Computed values

Within HSE06 (relaxed in HSE06), an H at an O vacancy site in amorphous In Al oxide with In and Al in the atomic ratio 2:1 (remark: a learned potential made the glass; not checked against measurements; leaves out levels buried in the valence band; some of its traps are shallow in r2SCAN, and may ionise in a larger cell) is found to have a standard deviation over sites of the occupied Kohn-Sham defect level, charge -1 of 0.37 eV.